Computed values

Compound, Space group, System, Method, Result
AuBi3, P4/mmm, at 1 GPa, GGA-PBEsol, volume 29.6 Å³/atom
Eu2PtAu, No. 225, "+2.4% biaxial strain in (001), no Poisson relaxation", GGA-PBEsol, "mean Fermi velocity 2.124 10⁵ m/s; largest spin moment on one atom 6.528 μB; energy relative to the unstrained cell 11.50 meV/atom; mean in-plane stress, positive in tension 3.576 GPa"